HSE06@PBE run on W2S3Se (space group Cm), ultrathin sheet, 1L (remark: doubtful) finished: electron affinity (EA) = 3.56 eV
PW91 run on LaSi2TaO8(100) (space group I-4m2), 3.4 Å thick film finished: electron affinity (EA) = 4.90 eV
PBE0@PBE run on δ-GaSe (space group P63mc), sheet, 1 layer finished: electron affinity (EA) = 3.12 eV [experiment: GaSe (phase not stated): electron affinity 3.35 eV]
PBEsol run on vacancy-ordered double perovskite Cs2SnCl6(110), 14.6 Å thick film finished: electron affinity (EA) = 4.53 eV
r²SCAN run on In3GaS4, ultrathin sheet (remark: doubtful) finished: electron affinity (EA) = 4.27 eV
r²SCAN run on tetragonal YOF(100), 7.6 Å thick film finished: electron affinity (EA) = 0.96 eV
LDA run on rock-salt RbBr (space group Fm-3m), (110) surface, 14.5 Å film finished: electron affinity (EA) = 1.41 eV
HSE06@PBE run on KNaH2, (110) slab, approx. thickness: 10 Å, orientation: {100} (parent cubic basis), substitution: Tl for outermost K finished: electron affinity (EA) = 1.61 eV
HSEsol run on α-quartz SiO2(0001), 7.3 Å thick film finished: electron affinity (EA) = 4.51 eV [experiment: SiO2 (amorphous): electron affinity 0.9 eV (298 K)]
r²SCAN run on In6Te3SeS2, sheet (remark: doubtful) finished: electron affinity (EA) = 4.06 eV
r²SCAN run on chalcopyrite MgSiP2(110) (space group I-42d), 12.2 Å thick film finished: electron affinity (EA) = 4.23 eV
PBE+D3 run on Mg3H2Cl4(100) (space group I4/mmm), 14.6 Å thick film finished: electron affinity (EA) = 3.49 eV
r²SCAN run on rutile SnO2(100) (space group P42/mnm), 12.1 Å thick film finished: electron affinity (EA) = 6.57 eV [experiment: SnO2 (P42/mnm): electron affinity 4.5 eV]
PBE0@PBE run on SiCO4 (space group Cc), (010) surface, 11.7 Å film finished: electron affinity (EA) = 4.12 eV
PW91 run on InGaN2(010) (space group Cm), 6.7 Å thick film finished: electron affinity (EA) = 4.45 eV
PBE run on GaAl5N6(10-10) (space group P31m), 14.1 Å thick film finished: electron affinity (EA) = 2.96 eV
revTPSS run on RhTaO4 (space group I41md), (110) surface, 9.5 Å film finished: electron affinity (EA) = 5.83 eV
optB88-vdW run on Sn2STe (space group Cm), (010) surface, 8.5 Å film finished: electron affinity (EA) = 4.05 eV
PBE+D3 run on lonsdaleite (C), (10-11) facet, H-terminated 4.8 Å slab finished: electron affinity (EA) = 0.89 eV
PBEsol run on NbNO (space group I41md), (100) surface, 3.9 Å film finished: electron affinity (EA) = 5.00 eV
HSE06@PBE run on beta-Si3N4(0001), 4.4 Å thick film finished: electron affinity (EA) = 4.15 eV [experiment: Si3N4 (amorphous): electron affinity 2 eV]
HSE06 run on SnGeSb4Se4Te4 (space group Cm), ultrathin sheet, 1L (remark: doubtful: the step to a band edge, which was taken from another method's bands, may not hold here) finished: electron affinity (EA) = 4.81 eV
r²SCAN+D4 run on Al2O3 (space group R-3), (11-20) surface, 4.8 Å film finished: electron affinity (EA) = 3.10 eV [experiment: Al2O3 (phase not stated): electron affinity 1.92 eV]
PBE+D3(BJ) run on zinc-blende CdTe(110) (space group F-43m), 4.7 Å thick film finished: electron affinity (EA) = 3.45 eV [experiment: CdTe (cubic, F-43m): electron affinity 4.28 eV]
PBEsol run on GeSiCSn (space group P3m1), (11-20) surface, 3.7 Å film finished: electron affinity (EA) = 4.09 eV
HSE06@PBE run on Tl3AsSe3(11-20) (space group R3m), 4.9 Å thick film finished: electron affinity (EA) = 2.56 eV
LDA run on In3GaSe3S (space group Cm), ultrathin sheet, 1L finished: electron affinity (EA) = 4.80 eV
PBE run on CsRbF2(11-20) (space group R-3m), 8.4 Å thick film finished: electron affinity (EA) = 0.91 eV
PBE run on TiSiC2(11-20) (space group R3m), 8.0 Å thick film finished: electron affinity (EA) = 3.56 eV
HSE06 run on ScBi3S2Se2Te2, ultrathin sheet (remark: doubtful) finished: electron affinity (EA) = 4.65 eV
HSE06 run on Pb2SSe(11-20) (space group R-3m), 10.6 Å thick film finished: electron affinity (EA) = 4.20 eV
PBE run on wurtzite GaP (space group P63mc), (11-20) surface, 9.7 Å film finished: electron affinity (EA) = 3.87 eV [experiment: GaP (F-43m): electron affinity 3.61 eV]